Calculated properties

| Compound | Space group | Theory | Remark | Result |
|---|---|---|---|---|
| ErMgGa3 | I-4m2, no. 119 | DFT (r2SCAN) | - | density 6.89 g/cm^3; E_hull (compound itself excluded from the hull) 74 meV/atom; N(EF) 0.46 per eV per atom |
| Sr4AlSi7 | R3, no. 146 | r²SCAN, from the Fermi surface | - | ⟨ωp⟩ 1.97 eV |
| NaBaLaCl6 | P3, no. 143 | DFT (r2SCAN) | - | density 3.60 g/cm^3; E_hull (compound itself excluded from the hull) 1 meV/atom; cohesion energy 4.34 eV/atom |
| TlAgI2 | I4/mcm, no. 140 | r²SCAN+rVV10 | - | density 7.10 g/cm^3; E_hull (compound itself excluded from the hull) -2 meV/atom; cohesion energy 2.59 eV/atom |
| RaCaGe | P4/nmm | hybrid DFT (HSE06) | - | calculated E_gap 0.4 eV |
| Y4NiZn3 | Im-3m, no. 229 | DFT (r2SCAN) | - | cell volume per atom 22 A^3/atom |
| WO2F2 | Fmm2, no. 42 | r²SCAN+rVV10 | without LO-TO splitting | highest optical phonon frequency at Γ 820 cm⁻¹ |
| CsSbCl6 | C2/c, no. 15 | hybrid DFT (HSE06) | - | calculated E_gap 3.4 eV |
| TlB2N2 | Pmc21, no. 26 | r²SCAN+rVV10 | - | minimum plasma energy over polarizations 2.91 eV; solar absorptivity of a planar surface 35 %; plasmonic quality factor −ε1/ε2 at 633 nm 4.73; reflectivity R(λ = 633 nm) 61 % |
| AcTeBr | P21/c, no. 14 | hybrid DFT (HSE06) | - | calculated E_gap 2.9 eV |
| ScVPt | F-43m | DFT-PBE | - | maximum on-site magnetic moment 2.01 μB; magnetization 0.00 T; modulus of the electron spin polarization P(EF) 0.0 %; E(lowest non-FM order) − E(FM) -182 meV per magnetic atom |
| PdAsSe | P213, no. 198 | r²SCAN+rVV10 | - | solar absorptivity of a planar surface 48 %; plasmonic quality factor −ε1/ε2 at 633 nm 0.00; reflectivity R(λ = 633 nm) 47 %; T_vis (daylight, 10 nm thick film) 30 %; polarization-dependent reflectance difference (633 nm) 0 points; avg. imaginary dielectric constant from band-to-band transitions (800–2500 nm) 28.0 |
| Lu2NBr2 | R-3m, no. 166 | rev-vdW-DF2 | - | magnetic moment per atom 0.0 μB/atom |
| NbO2(ClO2) | C2, no. 5 | r²SCAN+rVV10 | - | density 3.52 g/cm^3; E_hull (compound itself excluded from the hull) 260 meV/atom; cohesion energy 4.75 eV/atom |
| BiCd2O2(AsO4) | Cmc21, no. 36 | DFT (r2SCAN) | - | electronic contribution to the dielectric constant 4.15; minimum optical phonon frequency at q = 0 42 cm⁻¹; highest Γ-point phonon frequency including LO–TO splitting 830 cm⁻¹; average frequency of the IR-active modes 117 cm⁻¹ |
| Mn2Ga2S5 | P-3m1 | r²SCAN+rVV10, averaged at 300 K | - | ⟨mh*⟩ 1.03 m_0 |
| chalcopyrite AuInTe2 | - | r²SCAN with spin-orbit coupling | - | E_inv (r2SCAN, negative for inverted bands) -0.51 eV |
| Sr2AlSiC6 | P-6m2, no. 187 | DFT-PBEsol | - | cell volume per atom 15 A^3/atom |
| CsCl-type LiPd | Pm-3m, no. 221 | DFT (r2SCAN) | - | E_form -0.4 eV/atom |
| Rb2NbO3F | Cm, no. 8 | hybrid DFT (HSE06) | - | calculated min. direct gap 4.23 eV |
| AgNbSiO5 | Cc, no. 9 | DFT (r2SCAN) | - | E_form -2.4 eV/atom |
| Y3Sc6Tl2PbC3 | C2/m | isotropic Eliashberg theory in r²SCAN | - | Tc obtained from the isotropic Eliashberg equations with the r²SCAN functional 0.0 K |
| Ba2CaWO6 | Fm-3m | DFT (r2SCAN) | - | density 6.65 g/cm^3; E_hull (compound itself excluded from the hull) -67 meV/atom; cohesion energy 6.19 eV/atom |
| Sr2GaNbO6 | I4/m, no. 87 | DFT (r2SCAN) | - | electronic contribution to the dielectric constant 4.40; minimum optical phonon frequency at q = 0 20 cm⁻¹; highest Γ-point phonon frequency including LO–TO splitting 835 cm⁻¹; average frequency of the IR-active modes 189 cm⁻¹ |